ordered Cs0.25K0.25Rb0.5BrF in Amm2 | r2SCAN meta-GGA | heat of formation: -2.0 eV per atom
Lu5In in P4/mmm, constrained to the Y5In lattice | PBEsol+SOC | DOS within ~0.2 eV of EF: 1.291 states/eV per atom
ordered Ga0.5Al0.5As0.75Sb0.25 in C2 | rev-vdW-DF2 | mean atomic volume: 25 Å³/atom
TlSbTeO6 in P312, biaxial ε∥ = -2%, (0001) plane | HSEsol | theoretical VBM–CBM gap: 3.3 eV
BaB2PbO6 in R-3 | MACE-MPA-0 (machine-learned potential) | polycrystalline shear modulus in the Voigt-Reuss-Hill approximation: 30.85 GPa | isotropic Young's modulus in the Voigt–Reuss–Hill (VRH) scheme: 82.38 GPa | elastic modulus C11: 162.6 GPa | elastic modulus C12: 65.63 GPa | elastic modulus C13: 58.03 GPa | elastic modulus C33: 93.78 GPa
RuPt in P4/nmm | DFT (PBEsol) | DOS within ~0.2 eV of EF: 0.856 states/eV per atom | avg. Fermi velocity vF: 5.370 10⁵ m/s | polycrystalline shear modulus in the Voigt-Reuss-Hill approximation: 154.2 GPa | isotropic Young's modulus in the Voigt–Reuss–Hill (VRH) scheme: 397.4 GPa | elastic modulus C11: 611.2 GPa | elastic modulus C12: 121.0 GPa
Sr2CdO3 in I4/mmm, at 4 gigapascals | AM05 | mean atomic volume: 15 Å³/atom
FrK3Cl4 in Cmmm | HISS+SOC | lowest zone-centre optic mode frequency (negative when imaginary): 42.35 cm^-1